Computed values

Q: What does HSE06 give for BaSr<sub>2</sub>S<sub>3</sub> (P-3m1)?
A: The calculated band gap is 3.25 eV.

Q: What does PBEsol give for Ag<sub>3</sub>BiSe<sub>4</sub> (C2/m) (remark: without LO-TO splitting)?
A: The highest optical phonon frequency at Γ is 195 cm^-1.

Q: What does r²SCAN give for MgRhF6 (R-3)?
A: The ρ<sub>calc</sub> is 4.103 g/cm³, the ⟨d<sub>NN</sub>⟩ is 1.923 angstrom, the c is 13.55 angstrom and the mean Mg-site bond distance (CN = 6) is 1.985 angstrom.

Task: estimate the PBEsol result for V2Sn (I4/mmm) (at 9 GPa) (remark: without LO-TO splitting).
Answer: highest optical phonon frequency at Γ 288 cm^-1

Q: What does PET-OMat-S (machine-learned potential) give for Hf<sub>2</sub>PbSiO<sub>8</sub> (Cmm2)?
A: The average volume per atom is 11.9 Å^3/atom.

Task: estimate the PBEsol result for Li2ZnSnS4 (I-42m).
Answer: ρ<sub>calc</sub> 3.262 g/cm³, ⟨d<sub>NN</sub>⟩ 2.359 angstrom, cell parameter a 5.388 angstrom, c 11.44 angstrom and mean Li-site bond distance (CN = 4) 2.391 angstrom
When Li2ZnSnS4 (phase not stated) is measured, the density is 3.173 g/cm³ (calculated from X-ray cell).

Task: estimate the MACE-MPA-0 (machine-learned potential) result for K<sub>3</sub>TaSeTe<sub>3</sub> (R3m) (+0.8% uniaxial strain along [1-100]).
Answer: average volume per atom 39.8 Å^3/atom

Task: estimate the LDA result for BeZn<sub>2</sub>S<sub>3</sub> (Imm2) (at 9 GPa).
Answer: lowest zone-centre optic mode frequency (negative when imaginary) 86.41 cm^-1, one-third of the trace of the high-frequency dielectric tensor 6.056 and directionally averaged long-wavelength refractive index 2.461

Task: estimate the rMS-RPBEl result for CdTaN2 (P4/mmm).
Answer: formation energy per atom 0.23 eV/atom

Q: What does r²SCAN give for Be<sub>2</sub>CdHgTe<sub>4</sub> (I-4) (remark: doubtful)?
A: The CBM effective mass is 0.19 m_e.

Q: What does r²SCAN give for ScRhAu<sub>2</sub> (P4/mmm)?
A: The ρ × λ parallel to the c axis is 53.06 10⁻¹⁶ Ω m².

Q: What does HSE06 give for BaSiF<sub>6</sub> (R-3m)?
A: The formation energy per atom is -3.71 eV/atom.
As measured, it has a formation enthalpy of -2894 kJ/mol (298 K).

Q: What does PBEsol give for Cd<sub>2</sub>Zn (C2/m)?
A: The electronic density of states near the Fermi level (within about 0.2 eV) is 0.302 states/eV per atom, the Hill shear modulus is 11.18 GPa, the polycrystalline Young's modulus (Hill) is 31.46 GPa, the Poisson's ratio (Hill) is 0.407, the aggregate compressional wave velocity V<sub>P</sub> is 2.907 km/s and the aggregate shear-wave velocity V<sub>S</sub> is 1.153 km/s.

Q: What does PBEsol give for CaScNi<sub>2</sub>Ga<sub>2</sub> (P-3m1) (remark: without LO-TO splitting)?
A: The highest optical phonon frequency at Γ is 250 cm^-1.

Task: estimate the r²SCAN result for GaGe2Sb (I-42d) (at 1.5 GPa) (remark: without LO-TO splitting).
Answer: highest optical phonon frequency at Γ 285 cm^-1

Task: estimate the PBEsol result for GeSi<sub>5</sub> (P3m1) (remark: without LO-TO splitting).
Answer: highest optical phonon frequency at Γ 497 cm^-1